DFT results

We ran DFT-r2SCAN on Nb14WAu [Cmmm] and found that its interband ε2 (3 eV) is 19 and its interband ε2 (5 eV) is 17. We ran DFT-r2SCAN on Y2AuZn [Pm] and found that its unscreened plasma energy of free electrons is 3.22 eV, its least unscreened plasma energy over polarisations is 2.24 eV, its lowest plasmon is 12.88 eV, its plasmonic quality −ε1/ε2 at 633 nm is 0.52, its sunlight absorbed by an opaque piece is 40 % and its daylight through a 10 nm film is 35 %. When Ti4C2AsSe [P-6m2] is calculated with DFT-r2SCAN, the absorption of a small sphere in water (400 to 700 nm) is 15 μm²/μm³ and the absorption of a small sphere in water (700 to 1350 nm) is 5.6 μm²/μm³. We ran DFT-r2SCAN on AgBi3O4Cl2 [Amm2] and found that its volume is 18.4 Å³ per atom. When LuPtSn [P-62m] is calculated with DFT-r2SCAN, the reflectance (450 nm) is 42 %, the reflectance (550 nm) is 49 %, the reflectance (633 nm) is 54 % and the reflectance (650 nm) is 54 %. We ran DFT-r2SCAN on Mg2Zr5O12 [P-1] and found that its elastic constant (C44) is 90.5 GPa, its elastic constant (C55) is 86.2 GPa, its elastic constant (C66) is 96.6 GPa, its elastic constant (C14) is -18.1 GPa, its elastic constant (C15) is -8.6 GPa and its elastic constant (C16) is 6.7 GPa. We ran DFT-r2SCAN on Mg3PdAu2 [P4/mmm] and found that its plasma frequency is 7.77 eV, its rms Fermi velocity is 11.7 ×10⁵ m/s, its resistivity times mean free path is 9.88 ×10⁻¹⁶ Ω m², its lowest plasma frequency is 7.35 eV, its highest plasma frequency is 7.97 eV and its resistivity times mean free path along best axis is 9.28 ×10⁻¹⁶ Ω m². When YHf2Ru3 [P4/mmm] is calculated with DFT-r2SCAN, the unscreened plasma energy of free electrons is 5.21 eV, the least unscreened plasma energy over polarisations is 5.09 eV, the lowest plasmon is 12.23 eV, the sunlight absorbed by an opaque piece is 47 %, the daylight through a 10 nm film is 27 % and the width of hyperbolic range is 0.00 eV. When BiNiPuO6 [P-31c] is calculated with r2SCAN+U, the mean Bader charge (Bi) is 2.12 e, the mean Bader charge (Ni) is 1.35 e, the mean Bader charge (Pu) is 2.74 e and the mean Bader charge (O) is -1.04 e. When C6H12FeN8O8 [P-1] is calculated with r2SCAN+rVV10, the bulk modulus is 25 GPa. When Ba4RhI5 [C2/m] is calculated with r2SCAN+rVV10, the electrons per atom (filled shells, Ba 5p) is 6.0, the band centre from the valence band top (filled shells, Ba 5p) is -13.18 eV, the electrons per atom (filled shells, Rh 4d) is 9.2, the band centre from the valence band top (filled shells, Rh 4d) is -0.41 eV, the electrons per atom (filled shells, I 5p) is 5.7 and the band centre from the valence band top (filled shells, I 5p) is -2.63 eV. We ran DFT-r2SCAN on β-MgPd3 [Pm-3m] and found that its colour CIELAB (L*) is 81, its colour CIELAB (a*) is 0.00, its colour CIELAB (b*) is -1 and its colour CIELAB (C*) is 1. When La2N2Se [C2/c] is calculated with DFT-r2SCAN, the elastic constant (C44) is 50.0 GPa, the elastic constant (C55) is 54.8 GPa, the elastic constant (C66) is 61.3 GPa, the elastic constant (C15) is 5.9 GPa, the elastic constant (C25) is -3.4 GPa and the elastic constant (C35) is 20.8 GPa. We ran DFT-r2SCAN on Cr5Ir6Al [Immm] and found that its states at Fermi level with spin-orbit coupling is 0.73 per eV per atom and its cohesive energy with spin-orbit coupling is 5.30 eV/atom. We ran DFT-HSE06 on C26H32N2 [P-1] and found that its computed band gap is 2.54 eV. When BiPd2Te2 [P6_3/mmc] is calculated with r2SCAN+rVV10, the bulk modulus is 59 GPa. We ran DFT-r2SCAN on Mg2Ni [I4/mmm] and found that its width of hyperbolic range is 0.00 eV and its mean interband ε2 from 800 to 2500 nm is 23. When Mg8NiGa2 [C2/m] is calculated with DFT-r2SCAN, the electrons per atom (filled shells, Ni 3d) is 9.2, the band centre from the Fermi level (filled shells, Ni 3d) is -1.60 eV, the electrons per atom (filled shells, Ga 4s) is 1.7, the band centre from the Fermi level (filled shells, Ga 4s) is -6.41 eV, the electrons per atom (filled shells, Ga 4p) is 3.9 and the band centre from the Fermi level (filled shells, Ga 4p) is -2.44 eV. When Fe2Pd8Al [C2/m] is calculated with DFT-r2SCAN, the states at the Fermi level is 0.50 per eV per atom. We ran r2SCAN+U on Mn3Cr2Sb(PO4)6 [P1] and found that its formation energy is -2.25 eV per atom. We ran DFT-r2SCAN on TbErAg2S4 [Cmm2] and found that its mean electron effective mass is 0.55 electron masses. When K2LiAl3F12 [R-3m] is calculated with r2SCAN + spin-orbit coupling, the valence spin splitting is 0.00 meV, the valence spin splitting coefficient α is 0.00 eV Å, the conduction spin splitting is 0.00 meV and the conduction spin splitting coefficient α is 0.00 eV Å. We ran DFT-r2SCAN on AgRhF5 [C2/c] and found that its site moments (Ag) is 0.13 μB and its site moments (Rh) is 0.47 μB. When Sc3Ru4Al [Pmmm] is calculated with DFT-r2SCAN, the shear modulus is 68.4 GPa, the Young's modulus is 180 GPa, the Poisson ratio is 0.32, the density is 7.57 g/cm³, the hydrostatic bulk modulus is 164 GPa and the universal anisotropy index is 0.09. We ran DFT-r2SCAN on BaScSn [P4/nmm] and found that its quadrupole coupling size (Sc) is 5.23 MHz, its highest NQR line (Sc) is 1.12 MHz, its field gradient Vzz (Sn) is 4.55 ×10²¹ V/m² and its field gradient's asymmetry (Sn) is 0.00. When CsErCdTe3 [Cmcm] is calculated with r2SCAN+rVV10 shifted to the HSE06 gap, the refractive index at 589 nm (along a) is 2.88, the refractive index at 589 nm (along b) is 2.63 and the refractive index at 589 nm (along c) is 2.88. When CsScF4 [Cmcm] is calculated with DFT-r2SCAN, the computed band gap is 6.68 eV. When CaLa3Co [C2/m] is calculated with DFT-r2SCAN, the electrons per atom (filled shells, La 5d) is 2.3, the band centre from the Fermi level (filled shells, La 5d) is -1.31 eV, the electrons per atom (filled shells, La 4f) is 0.2, the band centre from the Fermi level (filled shells, La 4f) is -1.40 eV, the electrons per atom (filled shells, Co 3d) is 7.9 and the band centre from the Fermi level (filled shells, Co 3d) is -1.92 eV. When Ba2Cu2US5 [C2/m] is calculated with DFT-r2SCAN, the net magnetic moment is 0.20 μB per atom. When Sr3Ag8Zn3 [C2/m] is calculated with DFT-r2SCAN, the mean Bader basin volume (Sr) is 19.1 Å³, the mean Bader basin volume (Ag) is 23.9 Å³ and the mean Bader basin volume (Zn) is 18.8 Å³. When γ-brass Au5Cd8 is calculated with DFT-r2SCAN, the volume is 19.2 Å³ per atom. We ran DFT-r2SCAN on Zr2Ni9Zn [P4/mmm] and found that its shear modulus is 84.6 GPa, its Young's modulus is 221 GPa, its Poisson ratio is 0.30, its density is 8.79 g/cm³, its hydrostatic bulk modulus is 188 GPa and its universal anisotropy index is 0.51.